Calculated properties

## tetragonal GaRh2Mg (P4/mmm), (103) facet
r2SCAN meta-GGA results
surface energy: 2.0 J/m²

## SbTe5 (P2/m), (111) surface
r2SCAN+rVV10 results
surface energy: 0.3 J/m²

## monoclinic Al2Cd3Si3P8 (Pc), (130) facet
r2SCAN+rVV10 results
remark: may be polar
surface energy: 0.9 J/m²

## monoclinic Sc2BaO (Pm), (001) facet
r2SCAN meta-GGA results
surface energy: 0.3 J/m²

## monoclinic In23AgSb8S48 (Pm), (100) facet
r2SCAN meta-GGA results
remark: may be polar
surface energy: 0.2 J/m²

## PtRuP8F24 (Cmm2), (110) surface
r2SCAN+rVV10 results
surface energy: 0.1 J/m²

## tetragonal AuAg7P8N16 (P-4), (100) facet
r2SCAN meta-GGA results
remark: may be polar
surface energy: 1.3 J/m²

## Sc2Hf3Pt3Cu2Sn5 (C2), (221) surface
r2SCAN meta-GGA results
remark: may be polar
surface energy: 1.8 J/m²

## orthorhombic MgRb2O2 (Ibam), (110) facet
r2SCAN+rVV10 results
surface energy: 0.5 J/m²

## triclinic GeH2TeO6 (P1), (10-1) facet
r2SCAN+rVV10 results
surface energy: 0.7 J/m²

## monoclinic CdTl3Cl5 (C2/m), (11-1) facet
r2SCAN+rVV10 results
surface energy: 0.3 J/m²

## tetragonal MoTh2O5 (I4/m), (110) facet
r2SCAN meta-GGA results
remark: may be polar
surface energy: 1.8 J/m²

## triclinic VBi3O7 (P-1), (001) facet
r2SCAN meta-GGA results
surface energy: 0.3 J/m²

## triclinic Al7GaAg4Na4O16 (P1), (010) facet
r2SCAN meta-GGA results
surface energy: 1.3 J/m²

## monoclinic Sn4Au4Hf3 (Cm), (100) facet
r2SCAN meta-GGA results
remark: may be polar
surface energy: 1.3 J/m²

## fcc cadmium, (100) facet
r2SCAN meta-GGA results
surface energy: 0.7 J/m²
measured: Cd (phase not stated): mean surface energy 0.675 J/m² (563 to 573 K)

## tetragonal MoLi3O4 (I-42m), (103) facet
r2SCAN+U results
surface energy: 0.7 J/m²

## tetragonal Ir4Ba3Ge16 (I4/mmm), (112) facet
r2SCAN+rVV10 results
surface energy: 1.0 J/m²

## monoclinic CoNiNaO4 (C2/m), (001) facet, NM calculation
r2SCAN+U+rVV10 results
surface energy: 0.4 J/m²

## triclinic Cd4Hg6GdLiTe4Se8 (P1), (100) facet
r2SCAN+rVV10 results
surface energy: 0.3 J/m²

## cubic MoMgSrBaO6 (F-43m), (110) facet
r2SCAN meta-GGA results
surface energy: 1.1 J/m²

## monoclinic MoIn23As7Te24Se (Cm), (001) facet
r2SCAN+rVV10 results
surface energy: 0.4 J/m²

## Sc3CrO6 (R-3), (0001) surface
r2SCAN meta-GGA results
surface energy: 1.6 J/m²

## tetragonal ordered In0.75Al0.25As (I-42m), (110) facet
r2SCAN meta-GGA results
surface energy: 0.6 J/m²

## PdPtIn2 (P4/mmm), (103) surface
r2SCAN meta-GGA results
remark: perhaps lowered by a distortion
surface energy: 0.9 J/m²

## trigonal LiGe10MoTe8Se4 (P3m1), (0001) facet
r2SCAN+rVV10 results
remark: may be polar
surface energy: 0.4 J/m²

## orthorhombic SnHf3O8 (Pmmm), (120) facet
r2SCAN meta-GGA results
surface energy: 1.5 J/m²

## 1H-CaAlSi (P-6m2), (11-22) surface
r2SCAN meta-GGA results
surface energy: 0.9 J/m²

## tetragonal SnBeCu2S4 (I-4), (110) facet
r2SCAN meta-GGA results
remark: may be polar
surface energy: 0.6 J/m²

## orthorhombic AuMg2Y (Cmcm), (041) facet
r2SCAN meta-GGA results
surface energy: 1.1 J/m²

## V6WRu (I4/mmm), (114) surface
r2SCAN meta-GGA results
surface energy: 3.0 J/m²

## trigonal CdYAsSe (P-3), (0001) facet
r2SCAN+rVV10 results
surface energy: 0.2 J/m²